Formula & Space group & Case & Method & Remark & Result \\
\hline
Ba$_{3}$In$_{2}$O$_{6}$ & I4/mmm & -1.5% uniaxial strain parallel to [100] & optB88-vdW & - & hole effective mass (harmonic mean over directions) 1.018 m_e \\
Rb$_{4}$Te$_{3}$Se & Pm & - & DFT-r2SCAN & - & hole effective mass (harmonic mean over directions) 0.679 m_e; optical transition energy (median) 5.082 eV \\
CS$_{2}$ & P4$_{2}$/mnm & - & TASK & doubtful & hole effective mass (harmonic mean over directions) 1.379 m_e \\
NaMg4PAs2 & P4/mmm & - & DFT-PBEsol & doubtful & hole effective mass (harmonic mean over directions) 0.449 m_e \\
ScGeNO$_{2}$ & Imma & - & TM & - & hole effective mass (harmonic mean over directions) 0.697 m_e \\
C$_{6}$H$_{12}$N$_{2}$S$_{4}$ & P-1 & pressurized to 4 GPa & TASK & doubtful & hole effective mass (harmonic mean over directions) 1.433 m_e \\
Cs$_{2}$PbZn$_{2}$S$_{4}$ & C2/m & ε$_{biax}$ = +1.6% in the (001) plane & r²SCAN-L & - & hole effective mass (harmonic mean over directions) 1.318 m_e; E$_{strained}$ − E$_{unstrained}$ 1.905 meV atom⁻¹; avg. in-plane stress (+ = tension) 1.016 GPa \\
Zr4PdPtNi2Si4 & Pm & - & AM05 & - & hole effective mass (harmonic mean over directions) 0.862 m_e \\
C$_{22}$H$_{14}$N$_{2}$O$_{2}$S & C2/c & ε$_{biax}$ = +1.6% in the (100) plane, all other strains zero & HSE06+D3(BJ) & doubtful & hole effective mass (harmonic mean over directions) 5.995 m_e \\
kyanite (Al$_{2}$SiO$_{5}$) & - & ε$_{biax}$ = -2.4% in the (100) plane & DFT-PBEsol & - & hole effective mass (harmonic mean over directions) 2.113 m_e; E$_{strained}$ − E$_{unstrained}$ 14.58 meV atom⁻¹; avg. in-plane stress (+ = tension) -10.43 GPa \\
SnPtO$_{4}$ & I4$_{1}$md & - & SCAN & - & hole effective mass (harmonic mean over directions) 2.052 m_e \\
LiTaTe$_{2}$ & P6$_{3}$/mmc & - & WC & - & hole effective mass (harmonic mean over directions) 0.892 m_e \\